DFT results

| Compound | Symmetry | Method | Shear modulus G [GPa] | Elastic modulus [GPa] |
|---|---|---|---|---|
| CaHoGaO4 | Pnma | r2SCAN | 62 | 161 |
| orthorhombic Cu2NiTeO6 | Ibca | r2SCAN+U | 63 | 168 |
| orthorhombic Nd2Te5 | Cmcm | r2SCAN+D4 | 24 | 62 |
| monoclinic CsNi2As2 | C2/m | r2SCAN+rVV10 | 26 | 65 |